Within r2SCAN meta-GGA, AlIrCe [Pnma] is found to have a mass per unit volume of 10.09 g/cm³, a signed distance to the hull of all other phases (positive above) of 5 meV per atom, an E_coh per atom of 5.83 eV atom⁻¹ and a DOS at EF of 1.09 per eV per atom.